Substitutional yttrium on the lanthanum site (12-fold site) in La<sub>2</sub>Zn<sub>2</sub>Al<sub>3</sub> intermetallic (Cmcm, No. 63) (dopant: Y, 25%) was studied in r²SCAN+SOC, where its DOS within ~0.4 eV of E<sub>F</sub> equals 0.489 states/eV per atom.

S substituting for O (site 3 of 7) in Al2Ti2GeO9 (C2/m) (1 in 18) was studied in DFT-LDA (remark: doubtful: it includes the strain energy of another functional's geometry), where its substitutional energy equals 3.49 eV.

The (10-10) surface plane of LaMn<sub>3</sub>Ge<sub>2</sub> (lanthanum manganese germanide) (P6<sub>3</sub>/mmc, No. 194) (film thickness 3.5 Å) was studied in HSE06 hybrid DFT, where its DOS within ~0.2 eV of E<sub>F</sub> equals 0.453 states/eV per atom, its near-E<sub>F</sub> spin polarization equals -8.94 % and its maximum atom-resolved spin moment equals 4.351 μB.

An atomically thin sheet of Sn<sub>4</sub>GeSSe<sub>9</sub> (Cm, No. 8) (thickness of 2 layers) was studied in rVV10, where its computed minimum direct band gap equals 0.298 eV.

Within r2SCAN meta-GGA, Sr<sub>2</sub>Ca<sub>4</sub>La intermetallic (P3m1, No. 156) is found to have a lattice constant a of 3.991 Å, a lattice parameter c of 23.25 Å, a density ρ of 2.456 g/cm3, an avg. NN distance r<sub>NN</sub> of 3.950 Å and a shortest nearest-neighbor distance of 3.901 Å.

A neutral Ir vacancy in La8Ir3PdAu4 (R-3m) (32-atom cell) was studied in r2SCAN meta-GGA, where its mean outward displacement of first-shell atoms from the defect site equals 0.136 Å and its maximum displacement of a host atom from its unrelaxed position equals 0.158 Å.

Within r²SCAN+rVV10, substitutional lead on the copper site in Cu<sub>2</sub>HgSiS<sub>2</sub>Te<sub>2</sub> (C2, No. 5) (1-in-8 replacement) is found to have a computed largest gap near E<sub>F</sub> of 0.330 eV and a computed occupied-unoccupied gap of 0.000 eV.

Within HSE06 hybrid DFT, the (11-20) surface plane of PdNiF<sub>6</sub> (palladium nickel fluoride) (R-3, No. 148) (film thickness 4.9 Å) is found to have an avg. NN distance r<sub>NN</sub> of 1.883 Å, a height difference between the highest and lowest nuclei in the film of 6.097 Å and a shortest nearest-neighbor distance of 1.834 Å.

Within DFT-LDA, substitutional nickel on the lithium site in a sheet of LiH<sub>2</sub>N (dopant: Ni, 12.5%) is found to have a total spin moment m<sub>s</sub> of the cell of 1 μB and a maximum atom-resolved spin moment of 0.814 μB.

Cu4Ge (P4/nbm) was studied in rMS-RPBEl, where its DOS within ~0.4 eV of E<sub>F</sub> equals 0.268 states/eV per atom.

Within DFT (PBEsol), the (100) surface plane of FrNa<sub>2</sub>AsS<sub>4</sub> (I-42m, No. 121) (film thickness 7.2 Å) is found to have a computed minimum direct band gap of 2.236 eV.

Within r2SCAN meta-GGA, a thin (100)-oriented layer of InGa<sub>3</sub> intermetallic (approximately 8 Å in thickness, {110}-oriented with respect to the parent tetragonal axes) is found to have an electron work function of 4.26 eV.